Simulation summary

1. K2NaNbO4 (potassium sodium niobium oxide) [I-4], (100) slab, 11.4 Å film: PBEsol VBM depth below vacuum 4.94 eV
2. AuCuGa2O4 (gold copper gallium oxide) [P-6m2], (11-20) slab, 6.0 Å film: r2SCAN conduction band minimum below the vacuum level 4.19 eV
3. Y4C2Te, (11-20) film, about 7 Å thick (on the ordered crystal's own axes), with S for the outermost Te: HSE12s+SOC (remark: doubtful) WF 2.62 eV
4. Ga8Se3S5 [P3m1], neutral Se vacancy (site 2 of 3), 48-atom cell, from the pure elements: rVV10 defect formation energy 2.28 eV
5. Mg3BN3 [P4/mmm], point defect Cd_{B}, 1 in 4: TASK total spin magnetic moment of the cell 1 μB, largest on-site spin moment 0.215 μB
6. Y2ZrN3 [P-3m1], (10-10) surface, 5.8 Å film: vdW-DF3-opt2 mean density of states in a window of roughly ±0.2 eV centred on E_F 0.316 states/eV per atom
7. Pt2Ni3Si2 (platinum nickel silicide) [C2/m]: HSE06 mean density of states in a window of roughly ±0.4 eV centred on E_F 0.311 states/eV per atom
8. Y2RhSn intermetallic [P2_1/m], (100) slab, 17.4 Å film: MACE-MPA-0 (machine-learned potential) γ_surf 0.88 J/m²
9. RhSn4 intermetallic [I4_1/acd], (001) slab, 5.8 Å film: r2SCAN WF 4.26 eV
10. VRu2Si (vanadium ruthenium silicide) [P4/mmm], point defect Ta_{V}, 1 in 8: r2SCAN mean density of states in a window of roughly ±0.4 eV centred on E_F 0.568 states/eV per atom, electron spin polarization in an energy window around E_F 73.79 %, largest on-site spin moment 1.283 μB
11. SrNi2Al9 intermetallic [P6/mmm], neutral point defect V_{Al} (10-fold site), 24-atom cell: AM05 mean density of states in a window of roughly ±0.4 eV centred on E_F 0.292 states/eV per atom
12. (11-20) GaAl3As3Sb surface [P3m1], 4.1 Å film: HSE06 γ_surf 0.52 J/m²
13. Ta5W intermetallic [Cmmm], (010) slab, 13.8 Å film: HISS WF 5.05 eV
14. ZrPt2Se5Te [Cm], sheet, 2 layers: HSEsol (remark: doubtful) VBM depth below vacuum 5.42 eV
15. GaAl5P4As2 [P3m1], neutral point defect Al_{As} (next to 4 Al), 36-atom cell, from the pure elements: r2SCAN defect formation energy 4.24 eV
16. Mn2GeSe4 [I-42m], (101) surface, 5.1 Å film: LDA (remark: not the ground state) conduction band minimum below the vacuum level 4.97 eV
17. HfSiC2 [Pmc2_1], neutral point defect Si_{Hf}, 32-atom cell, from the pure elements: optB88-vdW (remark: doubtful: it includes the strain energy of another functional's geometry) defect formation energy 1.03 eV
18. VRh intermetallic, (001)-oriented film, about 13 Å thick (on the ordered crystal's own axes), with Ir for the outermost Rh: PBEsol ⟨d_NN⟩ 2.545 Å, height difference Δz between the highest and lowest atoms 10.67 Å, nearest-neighbor distance between a substituted site and the rest of the film 2.569 Å
19. Hf2MnIr intermetallic [P4/mmm]: PBEsol calculated band gap 0.00 eV
20. cubic UO2, neutral point defect O_{i}, 24-atom cell: LDA+U total spin magnetic moment of the cell 14 μB, largest on-site spin moment 1.844 μB
21. Sr2Au3CuGa4 intermetallic [C222], neutral point defect N_{i}, 30-atom cell, from the pure elements: PBEsol defect formation energy 0.52 eV
22. MgPb2Se3 [P-3m1], S substituting for Se (site 3 of 4), 1 in 18: SevenNet-l3i5 (machine-learned potential) ΔE_sub 0.03 eV
23. In5AlN5As [P1]: r²SCAN+D3(BJ) mean density of states in a window of roughly ±0.4 eV centred on E_F 0.062 states/eV per atom
24. Ba2Au3Cu intermetallic [Fmmm], neutral point defect V_{Cu}, 36-atom cell, from the pure elements: r2SCAN defect formation energy -0.04 eV